r²SCAN gives Ag6BaO4 in Pnna (absolute temperature 300 K) a κph ∥ a of 0.51 W/(m·K), a κL along b of 0.58 W/(m·K) and a κL along c of 0.62 W/(m·K).
r²SCAN + spin-orbit coupling gives holes in CuYBaTe3 in Cmcm (remark: The undoped crystal's own electrons and holes change the coefficient by 10 μV/K or more up to 10¹⁸ per cm³ at 600 K and up to 10¹⁹ at 900 K, and the second set's often at heavier doping and lower temperature too. Those values hang on the gap, and on giving electrons and holes the same relaxation time. r2SCAN usually makes a gap too narrow. HSE06 gives these bands a gap of 0.90 eV) a thermopower S with 1e+18 carriers/cm³ at 900 K of 140 μV/K, a thermopower S with 1e+19 carriers/cm³ at 900 K of 364 μV/K, a thermopower S with 1e+20 carriers/cm³ at 900 K of 206 μV/K and a thermopower S with 1e+21 carriers/cm³ at 900 K of 66 μV/K.
r²SCAN gives K2PO3F in Pnma a strongest IR peak position of 1171 cm-1, an integrated molar absorption coefficient of the strongest IR band of 681 km/mol, a sum of IR intensities of 2457 km/mol and a max. polar LO freq. of 1231 cm-1.
r²SCAN predicts that In2SrO4 in Fd-3m (absolute temperature 600 K) has a lattice thermal conductivity (kL) of 4.7 W/(m·K), a monoisotopic lattice thermal conductivity of 4.7 W/(m·K), a κL at 100 nm grain size of 3.3 W/(m·K), a phonon thermal diffusivity Dph of 1.8 mm²/s, a CV/V of 2.59 MJ/(m³ K) and a heat-capacity-weighted anharmonic phonon linewidth as a percentage of frequency of 4.8.
r²SCAN+U+rVV10 predicts that CoS2O6F2 in P-3 (absolute temperature 300 K) has a median vg of heat-carrying phonons along the κ_max direction of 2.0 km/s and a median τph (heat carriers, highest-κ direction) of 4.3 ps.
r²SCAN predicts that CuAuAl2O4 in P-6m2 has a Cu RMS displacement per axis at 0 K of 0.045 angstrom, an Au RMS displacement per axis at 0 K of 0.029 angstrom, an Al RMS displacement per axis at 0 K of 0.042 angstrom and an O RMS displacement per axis at 0 K of 0.048 angstrom.
r²SCAN+U gives Ni3Ba2F10 in C2/m (absolute temperature 300 K) a κph ∥ a of 1.5 W/(m·K), a κL along b of 1.6 W/(m·K) and a κL along c of 1.3 W/(m·K).
r²SCAN predicts that Ir5Ba6O16 in Cmce (remark: has imaginary modes; without LO-TO splitting) has an ω_max(Γ) of 712 cm-1.